{"formula": "a regular Si-N bond near the interface of Si4O5N2 on Si(001)", "case": "0.9 Å into the Si from interface 1, total charge 0, reaction: Si-N + H2 → Si-H + H-N", "xc": "r²SCAN", "remark": "one path at one site in one model; not checked against measurements", "forward barrier [eV]": 1.45, "reverse barrier [eV]": 2.17, "reaction energy (final less initial state) [eV]": -0.72}
{"formula": "clean Y2O3(111) (bixbyite, space group Ia-3)", "case": "surface O atom (bonded to 3 Y, and to Mo of the adsorbate; 0.4 Å above the adsorbate-free surface's top heavy atom) beside reacted MoF6 (split into F5Mo (on O and Y) and F (on Y)), surface concentration Γ = 0.52 nm⁻²", "xc": "r2SCAN ΔSCF on r2SCAN+rVV10 geometries", "remark": "its lab check passed, but had no case like this; other products may be lower; less sure, as electrons probably drifted into a level that the hole pulls down", "core-level O 1s binding energy (from the vacuum level of the adsorbate-free surface, calibrated to one measured line) [eV]": 536.53, "core-level O 1s binding-energy shift (relative to the substrate's own line) [eV]": 2.72, "final-state (screening) part of the O 1s shift (relative to the substrate's own line) [eV]": -0.19}